Computed values

At the DFT-LDA level, Ni₄Sr₂Si₃ (space group I-4m2, No. 119) (remark: doubtful: it includes the strain energy of another functional's geometry) shows a formation enthalpy of -0.36 eV atom⁻¹.

At the DFT-LDA level, Ni2AgAl4 (space group R-3m) shows a density of states N(E) averaged over approximately E_F ± 0.2 eV of 0.422 states/eV per atom.

At the r2SCAN meta-GGA level, Nb2CrMn (space group Fm-3m) shows a C44 of 60.28 GPa, an isotropic Poisson ratio (VRH) of 0.329, a polycrystalline P-wave velocity of 6.328 km/s, a polycrystalline shear wave velocity of 3.192 km/s and a Θ_D (elastic) of 437.7 K.

According to MS2, WSnO₅ (space group C2, No. 5) (+1% uniaxial strain parallel to [010]) has a m_h* (harmonic average over directions) of 3.051 m_e.

According to r2SCAN meta-GGA, ordered In₀.₂₅Al₀.₅Ga₀.₂₅P₀.₇₅Sb₀.₂₅ (space group Pm, No. 6) has a volume of 23.7 Å³/atom.

According to PET-OMat-S (machine-learned potential), In₃CuLa₄ (space group P4/mmm, No. 123) has a bulk modulus of 47 GPa.

At the PET-OMat-S (machine-learned potential) level, MnCeOTe₂ (space group C2/m, No. 12) (remark: without LO-TO splitting) shows an ω_max(Γ) of 348 cm⁻¹.

At the r2SCAN meta-GGA level, Zn₄CdMgO₆ (space group P3, No. 143) (ε_biax = -3% in the (0001) plane) shows a strain energy per atom of 14.81 meV per atom and a direction-averaged in-plane stress σ_ip (positive for tension) of -6.244 GPa.

According to MACE-MPA-0 (machine-learned potential), Sc₄SbTe₃ (space group Cmmm, No. 65) has a relative energy vs. I4/mmm ordering of -4.430 meV per atom.

According to r2SCAN meta-GGA, In₃Pd₂ (space group P-3m1, No. 164) (ε_biax = -1% in the (10-10) plane) (remark: doubtful) has a strain energy per atom of 2.388 meV per atom.

According to r2SCAN meta-GGA, ScAg3As2O8 (space group C2/m) (+0.8% biaxial strain in the (100) plane) has a volume of 13.5 Å³/atom.

According to r2SCAN meta-GGA, ordered In₀.₂₅Ga₀.₅Al₀.₂₅As (space group P-42m, No. 111) has a C33 of 107.6 GPa, a C44 of 51.90 GPa, an isotropic Poisson ratio (VRH) of 0.255, a calculated Vickers hardness (empirical relation) of 6.077 GPa, a polycrystalline P-wave velocity of 4.948 km/s and a polycrystalline shear wave velocity of 2.838 km/s.